Calculated properties

- triclinic C$_{16}$H$_{10}$ZnN$_{4}$O$_{2}$ (P$\bar{1}$): LAK hole eff. mass (directional harmonic avg.) 2.361 m_0
- MnAg3 (P4/mmm): AM05 average DOS within approximately ±0.4 eV of the Fermi level 0.580 states/eV per atom, maximum site-projected spin moment 4.186 μB
- Sb2STe2 (Cm): DFT (LDA) E$_{form}$ -0.15 eV/atom
- cubic TiMnFe$_{4}$ (F$\bar{4}$3m): SevenNet-0 (machine-learned potential) (remark: without LO-TO splitting) highest optical phonon frequency at Γ 404 cm⁻¹
- HfNi3 (Pmmn): DFT-r2SCAN average DOS within approximately ±0.2 eV of the Fermi level 0.441 states/eV per atom, Hill shear modulus 75.65 GPa, VRH-averaged elastic modulus E 200.9 GPa, ν (Hill average) 0.328, longitudinal wave speed c$_{L}$ in a polycrystal 5.048 km s⁻¹, v$_{t}$ (polycrystal) 2.555 km s⁻¹
- rhombohedral Ta$_{2}$BSe$_{2}$ (R$\bar{3}$m): r²SCAN-L average DOS within approximately ±0.2 eV of the Fermi level 0.318 states/eV per atom
- orthorhombic La$_{3}$Pd$_{4}$Cu$_{4}$ (Immm): SevenNet-0 (machine-learned potential) lowest optical-branch frequency at the BZ center (negative for an imaginary mode) 22.43 cm⁻¹
- C4H6Cl10Ge4 (P-1), -1% uniaxial strain along [010]: HSE06+D3 V/N 20.5 Å3/atom